We ran CAM-B3LYP on tetragonal Na<sub>2</sub>Mg<sub>2</sub>SbAs (space group #129) (2 + 2 superlattice) and found that its average volume per atom is 24.6 Å^3/atom. We ran AM05 on monoclinic Ag<sub>2</sub>HgSnS<sub>3</sub>Se (space group #8) (-2% uniaxial strain along [010]) and found that its average volume per atom is 24.8 Å^3/atom. We ran DFT-LDA on Hg2Zn3S5 (space group R3m) and found that its average volume per atom is 21.0 Å^3/atom. We ran r²SCAN+D3(BJ) on TiZrSSe3 (space group P1) and found that its average volume per atom is 23.0 Å^3/atom. We ran SevenNet-l3i5 (machine-learned potential) on SnPbBe2SeTe3 (space group Pm) and found that its average volume per atom is 28.4 Å^3/atom. When BaSrF2 (space group C2/m) is calculated with PET-MAD-S 1.6 (machine-learned potential), the average volume per atom is 28.4 Å^3/atom. When trigonal Mg<sub>3</sub>Cu<sub>3</sub>S<sub>4</sub>Te<sub>2</sub> (space group #156) (at 1 GPa) is calculated with HSE06 hybrid DFT, the average volume per atom is 22.3 Å^3/atom. When tetragonal TiNi<sub>2</sub>Al<sub>3</sub> (space group #123) is calculated with HSE06 hybrid DFT, the average volume per atom is 13.2 Å^3/atom.